P on C's site at the Si core of the Frank partial of vacancy type in SiC (P63mc) (4H polytype, Burgers vector 1/4[0001], line along ⟨11-20⟩, fault plane (0001), lowest core structure found, one defect per 12.3 Å of line) was studied in r2SCAN, where its distance from P to its nearest atom (in the bulk, charge +1) equals 2.15 Å and its Löwdin charge of P (in the bulk, charge +1) equals -0.11 e.